| compound | space group | case | theory | remark | result |
|---|---|---|---|---|---|
| clean (110) facet of NiAl | - | ordered monolayer of the carboxylic acid C11H5F17O2 (R-COOH → RCOO* + ½ H2, R = 1H,1H,2H,2H-perfluorodecyl), molecules packed at 2.47 per nm², 2 to a cell | rev-vdW-DF2 | this kind of calculation missed its lab check; such changes were mostly too negative | change in work function on coating -0.26 eV |
| hydroxylated m-HfO2(-111) slab with 2.3 singly coordinated and 2.3 bridge-bonded OH groups per nm² of surface | - | C atom (in C8H19N2OW; bonded to 3 H and C; one of 6 alike) of the adsorbed product of the step O-W(NtBu)2(NMe2)* + H2O → O-W(NtBu)2(OH)* + HNMe2 (earlier: W(NtBu)2(NMe2)2 binds at O-H and loses NMe2 as HNMe2), surface concentration Γ = 0.76 nm⁻² | r2SCAN ΔSCF on r2SCAN+rVV10 geometries | its lab check passed, but had no case like this; the product may have lower forms | core-level C 1s binding energy (from the vacuum level of the adsorbate-free surface, calibrated to one measured line) 289.79 eV |
| amorphous In-Ga oxide (In:Ga = 1:2) | - | Ga atom (bonded to 5 O; 2.55 Å from the defect) at an O vacancy holding two H (charge +2; as one H on metal and a hydroxyl; the missing O was bonded to 3 Ga; nearest metals Ga at 2.0 Å, Ga at 2.1 Å, Ga at 2.3 Å, Ga at 2.8 Å and Ga at 3.1 Å) | HSE06 on r2SCAN geometries | such values missed their lab check; a learned potential made the glass | quadrupole coupling C_Q of ⁷¹Ga 9.0 MHz |
| OH-terminated 4H-SiC(0001), one OH per outermost Si atom | - | ordered monolayer of the silanetriol C11H27NO3Si (O-H* + R-Si(OH)3 → O-Si(OH)2R* + H2O, R = 11-aminoundecyl), molecules packed at 4.07 per nm², 1 to a cell | rev-vdW-DF2 | on the hexagonally stacked one of this polytype's two terraces; the silanes aren't cross-linked | number of gauche bonds in the tails 0 per cell; mean number of bonds to the surface 1 per molecule; bond length from the molecule's Si to the surface's O 1.66 Å |
| loss of one H atom from adsorbed SiH(CH3)3 to the Ir(111) surface, leaving Si(CH3)3* and H*, at a silicon precoverage of 7.8 atoms per nm² | - | simulation cell of 1.03 nm² in the surface plane | RPBE//rev-vdW-DF2 | the reactant is unbound in this method, so this means little | activation barrier from the adsorbed reactant 0.36 eV |
| La–K co-substituted SrHfO3 perovskite, 1 La + 1 K on Sr sites in a 8-f.u. cell | - | lowest-energy config. found, stress = 0, SG Pm, pseudocubic a ≤ b ≤ c, single domain, 0 K, const. strain | DFT (LDA) | the same calculation in r2SCAN+rVV10 missed its lab check | mean static permittivity 27.6; static permittivity along a 28.0; static permittivity along b 29.0; static permittivity along c 25.7 |
| amorphous Si2N2O with 1.7 NH2, 3.4 OH and 3.4 NH per nm² | - | etch step (*N)(*O)2Si(OH) + H2O(g) + H2O(g) → (*O)2Si(OH)2 + *NH + H2O(g) (H2O breaking the Si-N back bond, with a second H2O as the proton's relay), at the Si that starts bonded to O at 1.62, O at 1.63, O at 1.63 and N at 1.71 Å, whose 1.71 Å bond breaks, 1.18 nm² cell | transition-state theory on RPBE//r2SCAN+rVV10 | r2SCAN+rVV10 missed its lab check on barriers; a higher saddle may lie on the way; a lower path may exist; its edge-sharing tetrahedra may be unusually reactive; one patch of a glass that a learned potential made; one site of one small amorphous model; the surface is metastable, as it has a lower form | log10 of the rate constant of crossing the barrier in s⁻¹ (from the adsorbed state, 25 °C) -19.2; log10 of the rate constant of crossing the barrier in s⁻¹ (from the adsorbed state, 250 °C) -6.2; log10 of the rate constant of crossing the barrier in s⁻¹ (from the adsorbed state, 600 °C) 0.7 |
| SiH3N(CH3)2* → N(CH3)2* + SiH3* over CoSi(100) terminated by Co and Si, iPr-amd precoverage 1.3 nm⁻² | - | 1.56 nm² cell, iPr-amd: N,N'-diisopropylacetamidinate | optB88-vdW//rev-vdW-DF2 | the same calculation in rev-vdW-DF2 missed its lab check on clean surfaces' barriers; the program warned about an electronic state; only an estimate, as no saddle converged | energy of the transition state relative to the gas-phase reactant 0.00 eV |
| interstitial O near the interface of amorphous Al2O3 on amorphous In3GaZn2O8 | - | 2.4 Å into the amorphous In3GaZn2O8 from interface 1, bonded to 2 Ga + 1 O at charge +2, bonded to 2 Ga + 1 Zn at charge -2 | DFT-HSE06 | one site in one model; the defect moves or rebonds away from this site | net spin moment (charge state +1) 1 μB; length of the O atom's shortest bond, to Ga (charge state +1) 1.770 Å; intrinsic atomic orbital (IAO) charge of the O atom (charge state +1) -0.88 e; largest Hirshfeld spin of one atom, on O (charge state +1) 0.49 μB |
| non-crystalline Ga-Zn oxide of metal composition Ga:Zn = 1:1 | - | Ga atom (bonded to 4 O at 1.82 to 1.96 Å), quenched structure 4, no defects | LAK on r2SCAN geometries | such values missed their lab check; a learned potential made the glass | quadrupole coupling C_Q of ⁷¹Ga -28.8 MHz |
| gaseous Fe(cod) | - | name: (1,5-cyclooctadiene)iron | G0W0@ωB97X-D3(BJ)//ωB97X-D3(BJ) | not checked against measurements; spin-contaminated | binding energy of occupied level 19 (counted from the highest, with levels of like energy grouped) 13.5 eV; binding energy of occupied level 20 (counted from the highest, with levels of like energy grouped) 14.0 eV; binding energy of occupied level 21 (counted from the highest, with levels of like energy grouped) 14.4 eV; binding energy of occupied level 22 (counted from the highest, with levels of like energy grouped) 14.9 eV; binding energy of occupied level 23 (counted from the highest, with levels of like energy grouped) 15.0 eV; binding energy of occupied level 24 (counted from the highest, with levels of like energy grouped) 15.2 eV |
| wurtzite GaN | P63mc | P on N's site next to interstitial F, net spin 0 μB at charge +3 and 1 μB at charge +2, in a metastable form at charge +2 | DFT-r2SCAN | it has rearranged away from the named sites; one charge is never the lowest (negative U); such values missed their lab check | relaxation energy (charge +3, from the geometry of charge +2) 1.07 eV; Huang Rhys factor (charge +3, from the geometry of charge +2) 46; effective phonon energy (charge +3, along the +3/+2 configuration coordinate) 21 meV; effective phonon energy (charge +2, along the +3/+2 configuration coordinate) 23 meV; emission width at 0 K (hole capture at charge +2) 0.42 eV |
| Si | - | pair made of a native Si interstitial and a Ge substitutional, N↑ − N↓ equivalent to 1 μB at q = +1 and 0 μB at q = 0, higher-lying local minimum at q = +1 | DD-r2SCAN | it has rearranged away from the named sites; one charge is never the lowest (negative U) | mass-weighted displacement ΔQ between the charge states (+1/0) 4.75 amu^½ Å; largest displacement of an atom between the charge states (+1/0) 0.62 Å |
| bare (001) surface of monoclinic ZrO2 | - | etch step ClF3(g) → ClF (near the surface, with no covalent bond to it) + 2 F (each on 2 Zr), with the surface's O-Zr and O-O formed (ClF3 breaking its Cl-F bond), lateral cell area of 1.07 nm² | RPBE//r2SCAN+rVV10 | not checked against measurements; other bonds change too; the surface is metastable, as it has a lower form | reaction energy (from the separated reactants to the product) -2.81 eV |
| NbSi2 (niobium silicide) | #180 | Ni-for-Si substitution | optB86b-vdW on r2SCAN geometries | not checked against measurements | solution energy (against bulk Ni and bulk Si) 0.87 eV |
| LiF (lithium fluoride) | #225 | tensile axis ∥ [100], all other σij = 0 | DFT-PBEsol | - | true tensile stress (at 1% tensile strain) 0.98 GPa; true tensile stress (at 2.5% tensile strain) 2.23 GPa; true tensile stress (at 5% tensile strain) 3.84 GPa; true tensile stress (at 7.5% tensile strain) 4.96 GPa |
| single oxygen vacancy near the interface between (100)-oriented orthorhombic Hf0.5Zr0.5O2 and the amorphous Al2O3 beneath it | - | 5.9 Å from interface 1 on the o-Hf0.5Zr0.5O2 side, site with 1 Hf and 2 Zr neighbours | TASK | one site in one model; the same calculation in HSE06 missed its lab check | effective correlation energy U (charge 0) 0.92 eV; effective correlation energy U (charge -1) -0.07 eV |
| amorphous mixed oxide of indium, gallium and zinc in the atomic proportions 1:4:1 | - | O atom (neighbours Ga at 1.80 Å (which has 4 O), In at 2.07 Å (6 O), Zn at 2.09 Å (5 O)), pristine, quenched model 7, 1 eV broadening, energies calibrated against the measured ZnO peak | LAK with a full core hole on r2SCAN geometries | such values missed their lab check; a learned potential made the glass | onset of the O K-edge absorption (where the cross-section reaches 0.25 Mb) 531.71 eV; centroid of the O K-edge absorption (over 528 to 548 eV) 538.66 eV; peak energy of the O K-edge absorption (1st of 4 peaks) 533.4 eV; peak energy of the O K-edge absorption (2nd of 4 peaks) 535.9 eV; peak energy of the O K-edge absorption (3rd of 4 peaks) 539.7 eV; peak energy of the O K-edge absorption (4th of 4 peaks) 545.0 eV |
| luzonite-type AlAs4Ga3 | - | Sc-for-Al substitution, ordered phase of the alloy | DFT-HSE06 | - | distance from the Sc atom to its nearest neighbour, As (charge 0) 2.60 Å; displacement of the Sc atom from the lattice site (charge 0) 0.02 Å |
| [ScCl(H2O)5]²⁺(aq) | - | octahedral, S = 0 | ωB97M-V/SMD//B3LYP-D4 with 12 explicit outer waters | - | total intrinsic atomic orbital charge on the outer waters 0.76 e |
| bare (111)-oriented Cu2O substrate | - | etch step CH2F2(g) → CH2F (on 1 Cu) + F (on 1 Cu), with the surface's Cu-Cu and Cu-Cu formed (CH2F2 breaking its C-F bond), periodic slab with a lateral area of 1.24 nm² | rev-vdW-DF2//r2SCAN+rVV10 | not checked against measurements; a higher saddle may lie on the way; the saddle covers only a later part of the step; the surface is metastable, as it has a lower form | activation barrier (from the adsorbed state) 1.20 eV; transition-state energy (relative to the separated reactants) 0.90 eV; overall barrier (largest rise from any state to a later one) 1.20 eV |
| missing O atom near the interface of amorphous La2O3 with amorphous SiO2 | - | 0.3 Å into the amorphous SiO2 from interface 1, total charge 0, reaction: the O vacancy + H2 → 2 H on its cations | r2SCAN+rVV10 | one path at one site in one model; the H2 is bound to the site; not checked against measurements | reverse barrier 0.90 eV |
| bare (110)-oriented GaAs substrate | - | etch step *AsH2 + *AsH → *As + AsH3(g) (AsH3 forming from AsH2 and a neighbouring AsH; once the site has reacted with 3 HF), periodic slab with a lateral area of 1.35 nm² | HSE06-D3(BJ)//r2SCAN+rVV10 | its k-points omit Γ, so the gap may be too wide; the product's form varies between like surfaces; the reference surface relaxed to a lower form | calculated gap of the thin slab with its surface states (after the step, with any gaseous product gone) 2.10 eV; highest occupied level of the slab (after the step, with any gaseous product gone, relative to vacuum) -6.31 eV; lowest unoccupied level of the slab (after the step, with any gaseous product gone, relative to vacuum) -4.20 eV |
| amorphous mixed oxide of indium, gallium and zinc in the atomic proportions 2:1:2 | - | In atom (bonded to 6 O at 2.05 to 2.48 Å), quenched structure 7, no defects | LAK on r2SCAN geometries | such values missed their lab check, which had only other elements; a learned potential made the glass | quadrupole coupling C_Q of ¹¹⁵In -307 MHz |
| gaseous AsH(NEtMe)2 | - | name: bis(ethylmethylamino)arsine | binary-encounter-Bethe (BEB) theory on G0W0 levels//ωB97X-D3(BJ) | this method missed its lab check | peak total electron-impact ionization cross section 27.7 Å² |
| gaseous Zr(SiH3)(OMe)3 | - | name: trimethoxo(silyl)zirconium | binary-encounter-Bethe (BEB) theory on G0W0 levels//ωB97X-D3(BJ) | not checked against measurements | total electron-impact ionization cross section at 10 eV 0.416 Å²; total electron-impact ionization cross section at 12 eV 1.56 Å²; total electron-impact ionization cross section at 15 eV 4.33 Å²; total electron-impact ionization cross section at 20 eV 9.73 Å²; total electron-impact ionization cross section at 30 eV 17.2 Å²; total electron-impact ionization cross section at 50 eV 23.1 Å² |
| gaseous AlH(iBu) | - | name: hydrido(isobutyl)aluminium | binary-encounter-Bethe (BEB) theory on G0W0 levels//ωB97X-D3(BJ) | this method missed its lab check | peak total electron-impact ionization cross section 16.1 Å² |
| RuTi | Pm-3m | Sc migration by the vacancy mechanism, on Ti's site, paired with a vacancy of Ti | PBEsol on r2SCAN geometries | the same calculation in r2SCAN missed its lab check; an upper bound | activation energy of diffusion at a fixed vacancy concentration 2.70 eV |
| Ge(111):H (1 H per top Ge) | - | etch step (*Ge)GeBr3 → *GeBr + GeBr2(g) (GeBr2 leaving), periodic slab with a lateral area of 1.25 nm² | transition-state theory on HSE06-D3(BJ)//r2SCAN+rVV10 | r2SCAN+rVV10 missed its lab check on barriers | log10 of the rate constant of crossing the barrier in s⁻¹ (25 °C) -6.0; log10 of the rate constant of crossing the barrier in s⁻¹ (250 °C) 2.1; log10 of the rate constant of crossing the barrier in s⁻¹ (600 °C) 6.4 |
| α-cristobalite SiO2(101) with 4.9 single silanols per nm², after adding 2.5 HF per nm² | - | one impact of a neutral 50 eV Ar atom, 0 K slab, normal-incidence trajectory whose line lies 1.30 Å from O 1.1 Å under the top and 0.26 Å from Si 2.1 Å under the top | r2SCAN molecular dynamics | one trajectory, not a mean | greatest recoil energy of any of the slab's O atoms 8.47 eV; greatest recoil energy of any of the slab's H atoms 0.49 eV; greatest recoil energy of any of the slab's F atoms 0.92 eV |
| wurtzite ZnO with scandium substituted on 8.33% of cation sites and a compensating cation-vacancy concentration of 4.17% of cation sites | - | cell and ions relaxed to zero stress, single Zn42Sc4O48 SQS cell | r2SCAN+rVV10 | - | density 5.412 g/cm³; effective polar phonon frequency (perpendicular to c) 411 cm-1; effective polar phonon frequency (along c) 306 cm-1 |
| Ru(0001), with a full layer of H in fcc hollows | - | F atom (bonded to C; one of 2 alike) of intact adsorbed CF2, coverage 0.99 per nm² | RPBE ΔSCF on r2SCAN+rVV10 geometries | its lab check passed, but had no case like this; at best metastable, as a reacted form is lower; a bond of the surface opens | core-level F 1s binding energy (from the Fermi level, calibrated to one measured line) 685.75 eV |